Computed values

## low-density amorphous InGaZnO4 (5.53 g/cm³), H atom (of a hydroxyl; nearest O at 0.981 and 1.83 Å; its O has Zn at 1.93 Å (which has 4 O), Ga at 1.96 Å (5 O)) at interstitial H (charge -1; as a hydroxyl; nearest metals Ga at 2.4 Å, Zn at 2.5 Å, Zn at 2.5 Å, Zn at 2.9 Å and Ga at 3.1 Å)
HSE06 on r2SCAN geometries results
remark: such values missed their lab check, which had only other elements; a learned potential made the glass; it may ionize in a larger cell; metals trap two of the electrons, and in HSE06 such forms are almost never as stable as charge +1; includes a lasting rearrangement of the glass
NQCC C_Q for ²H: 0.239 MHz
η (EFG): 0.06